With r2SCAN+U, we obtain for chrysoberyl-type BeCr₂O₄ an RMS atomic displacement (Be, a axis, 298 K) of 0.071 Å, a r.m.s. amplitude of vibration of beryllium parallel to the b axis at 298 K of 0.071 Å, a square root of the c-axis mean-square displacement (MSD) of Be at 298 K of 0.059 Å, an RMS atomic displacement (Cr, a axis, 298 K) of 0.050 Å, a r.m.s. amplitude of vibration of chromium parallel to the b axis at 298 K of 0.051 Å and a square root of the c-axis mean-square displacement (MSD) of Cr at 298 K of 0.051 Å.

With r2SCAN+rVV10, we obtain for Ba₂Ag₂ThSe₅ [C2/m] (at a temperature of 300 K) a lattice thermal conductivity along the a axis within a single 100 nm grain of 0.64 W/mK, a b-axis lattice thermal conductivity of a single 100 nm grain of 1.2 W/mK and a c-axis lattice thermal conductivity of a single 100 nm grain of 0.46 W/mK.

With HSE06 + SOC, we obtain for p-type conduction in BiIn₂S₄ [Imma] a 900 K Seebeck coefficient when doped to 1e+18 carriers per cubic centimeter of -11 μV K⁻¹, a 900 K Seebeck coefficient when doped to 1e+19 carriers per cubic centimeter of -11 μV K⁻¹, a 900 K Seebeck coefficient when doped to 1e+20 carriers per cubic centimeter of -11 μV K⁻¹ and a 900 K Seebeck coefficient when doped to 1e+21 carriers per cubic centimeter of -15 μV K⁻¹.

Calculations on SrCoAs2O7 [P21/c] with r2SCAN+U yield a magnetic moment per atom of 0.00 μB per atom.